{"formula": "RbCa2Nb3O10", "sg": "P4/mmm, no. 123", "case": "free holes", "xc": "r2SCAN with spin–orbit coupling", "Seebeck coefficient α for a doping density of 1e+18/cm³ at 900 K [uV/K]": 811, "Seebeck coefficient α for a doping density of 1e+19/cm³ at 900 K [uV/K]": 612, "Seebeck coefficient α for a doping density of 1e+20/cm³ at 900 K [uV/K]": 414, "Seebeck coefficient α for a doping density of 1e+21/cm³ at 900 K [uV/K]": 211}
{"formula": "Ba2LaAg5Se6", "sg": "C2/m, no. 12", "case": "free holes", "xc": "HSE06 with spin–orbit coupling", "Seebeck coefficient α for a doping density of 1e+18/cm³ at 900 K [uV/K]": 644, "Seebeck coefficient α for a doping density of 1e+19/cm³ at 900 K [uV/K]": 446, "Seebeck coefficient α for a doping density of 1e+20/cm³ at 900 K [uV/K]": 258, "Seebeck coefficient α for a doping density of 1e+21/cm³ at 900 K [uV/K]": 119}